Simulation summary

wurtzite InP (P63mc), (11-20) surface, 4.2 Å film
functional: PBE+D4
surface formation energy: 0.65 J/m2
experiment: InP (F-43m): surface energy 0.86 J/m² (single crystal, (110) face, indentation bend fracture)

CdZnSe2 (P3m1), (11-20) surface, 8.4 Å film
functional: PBEsol
remark: doubtful: it includes the strain energy of another functional's geometry
surface formation energy: 0.29 J/m2

beta-AlGaO3 (C2/m), (100) surface, 5.9 Å film
functional: LDA
remark: doubtful: it includes the strain energy of another functional's geometry
surface formation energy: 1.11 J/m2

marcasite FeTe2 (Pnnm), (010) surface, 12.5 Å film
functional: PBE
remark: doubtful
surface formation energy: 0.85 J/m2

rock-salt NaF(0 0 1) surface (Fm-3m), 11.3 Å film
functional: LDA
surface formation energy: 0.40 J/m2

HgMg3S2Se2 (P3m1), (11-20) surface, 4.1 Å film
functional: LDA
remark: doubtful: it includes the strain energy of another functional's geometry
surface formation energy: 0.44 J/m2

hexagonal ZnTe(10-10) surface (P6_3mc), 11.1 Å film
functional: PET-OMat-S (machine-learned potential)
surface formation energy: 0.21 J/m2
experiment: ZnTe (F-43m): surface energy 0.56 J/m² ((110) face, fracture energy, fracture experiments)

monoclinic O5 Ta1 V1(0 1 0) surface (P2_1/m), 9.3 Å film
functional: vdW-DF-cx
remark: doubtful: it includes the strain energy of another functional's geometry
surface formation energy: 0.90 J/m2

trigonal As1 Ga3 Sb2(11-20) surface (P3m1), 4.3 Å film
functional: PET-OMAD-S (machine-learned potential)
surface formation energy: 0.46 J/m2

Nb2AsP (Imm2), (100) surface, 10.0 Å film
functional: PBEsol
remark: doubtful: it includes the strain energy of another functional's geometry
surface formation energy: 2.69 J/m2

cubic Ru(0 0 1) surface (Fm-3m), 5.6 Å film
functional: PBE
surface formation energy: 3.12 J/m2

rock-salt CsBr (Fm-3m), (001) surface, 14.4 Å film
functional: r2SCAN
remark: doubtful: it includes the strain energy of another functional's geometry
surface formation energy: 0.09 J/m2

tetragonal C3 Ta2 Ti1(1 1 0) surface (I4/mmm), 8.8 Å film
functional: PET-MAD-S 1.6 (machine-learned potential)
surface formation energy: 1.65 J/m2

monoclinic Al1 Ga5 P6(0 1 0) surface (Cm), 11.7 Å film
functional: PBE
surface formation energy: 0.73 J/m2

cubic H1 K1(0 0 1) surface (Fm-3m), 11.2 Å film
functional: optB88-vdW
surface formation energy: 0.25 J/m2

tetragonal Bi1 K1 Zn1(1 0 0) surface (P4/nmm), 11.8 Å film
functional: MACE-MPA-0 (machine-learned potential)
surface formation energy: 0.27 J/m2

Cu2AsBr (P3m1), (11-20) surface, 3.5 Å film
functional: RPBE
remark: doubtful: it includes the strain energy of another functional's geometry
surface formation energy: 0.23 J/m2

TaMo4 (I4/m), (110) surface, 9.9 Å film
functional: EAM (force field)
surface formation energy: 2.44 J/m2

orthorhombic Ir1 O4 Ti1(1 0 0) surface (Cmmm), 9.6 Å film
functional: rev-vdW-DF2+U
remark: doubtful: it includes the strain energy of another functional's geometry
surface formation energy: 1.74 J/m2

orthorhombic B4 Co2 Mo1(0 0 1) surface (Immm), 18.5 Å film
functional: PBEsol
surface formation energy: 2.66 J/m2

half-Heusler LiInSn(1 1 0) surface, 9.4 Å film
functional: PBEsol
surface formation energy: 0.54 J/m2

TaSiC2 (R3m), (11-20) surface, 8.0 Å film
functional: PBEsol
surface formation energy: 2.09 J/m2

orthorhombic Ir3 Li1(1 0 0) surface (Imm2), 5.3 Å film
functional: optB88-vdW
remark: doubtful: it includes the strain energy of another functional's geometry
surface formation energy: 3.06 J/m2

monoclinic ordered SnS0.5Te0.5(0 1 0) surface (Cm), 8.5 Å film
functional: PBE
remark: doubtful: it includes the strain energy of another functional's geometry
surface formation energy: 0.14 J/m2